crystal & space group & system & functional & Cu site moment, m(Cu) [μB] \\
\hline
cobalt metal (Co) & Fm$\bar{3}$m & Cu solute atom at the (111) surface, Cu adsorbed against a close-packed step (type B, triangular microfacet), adatom spacing 7.3 Å along the step, unreconstructed vicinal (332) with 11.3 Å terraces & RPBE on rescaled PBEsol geometries & 0.1 \\